Calculated properties

clean monoclinic ZrO2(-111), ordered monolayer of the phosphonic acid C6H2F5O3P (R-PO(OH)2 → RPO3H* + H*, R = pentafluorophenyl, H* on a surface anion), 2.25 × 10¹⁴ molecules/cm², 1 per cell; optB88-vdW on rev-vdW-DF2 geometries (remark: this kind of calculation missed its lab check; such changes were mostly too negative; protons moved, so the layer isn't quite the equation's product); change in work function on coating (the step in the vacuum level, with no band bending) 0.16 eV